Computed values

- YFe3 in R-3m, #166, -0.8% equibiaxial strain in (0001): PBE out-of-plane strain ε_⊥ for the (0001) orientation 0.517 %
- Ga6AlP3As4 in R3m, #160, -3% strain applied along the [11-20] axis: AM05 hole effective mass (harmonic mean over directions) 0.178 mₑ
- bismuth telluride (Bi2Te3), two-dimensional crystal: HSE06@PBE theoretical minimum direct energy gap 1.776 eV
- cesium germanium bromide (CsGeBr3) in R3m, #160, fixed CsGeCl3 cell: r2SCAN theoretical minimum direct energy gap 0.396 eV
- ZrSiO4 in Pmn21: PBE (remark: doubtful: it includes the strain energy of another functional's geometry) heat of formation -2.79 eV per atom; vs observed: ZrSiO4 (zircon, I41/amd): formation enthalpy -2033.4 kJ/mol (298 K)
- In6AlSb7 in R3, -1.2% biaxial strain in the (0001) plane: PET-OMat-S (machine-learned potential) average volume per atom 34.9 Å^3/atom
- Ge2Sb2Se2Te3 in Cm, #8, -1.5% equibiaxial strain in (100): PBEsol strain-induced change in total energy 4.990 meV atom⁻¹, average in-plane stress (tensile positive) -1.849 GPa
- PdAl2 in Fm-3m: PBEsol heat of formation -0.61 eV per atom
- Fe3CoPdNi7 in Pmm2, #25, +1.5% equibiaxial strain in (001): PBEsol theoretical E_gap 0.00 eV
- Sr2OI2 in Cmmm, #65: r2SCAN electron effective mass 0.64 mₑ
- HfNbGe2O8 in I-4m2: MACE-MPA-0 (machine-learned potential) average volume per atom 11.7 Å^3/atom
- Na2TaNbO6 in P4/mmm, #123, strained +1.12% in shear between [001] and [100]: HSE06@PBE theoretical E_gap 3.57 eV
- Mg4SnSiO8 in F-43m, #216, +1.5% equibiaxial strain in (001): PBE+D3(BJ) theoretical minimum direct energy gap 3.014 eV
- Li2TiWF12 in R-3m, #166, +3% equibiaxial strain in (0001): LDA (remark: doubtful) hole effective mass (harmonic mean over directions) 6.512 mₑ
- LiSbTi2S6 in R3, #146, +1.5% strain applied along the [0001] axis: PBE average transverse strain -0.438 %
- Zr4AlN3 in P6_3/mmc, #194: PBE electronic density of states near the Fermi level (within about 0.4 eV) 0.269 states/eV per atom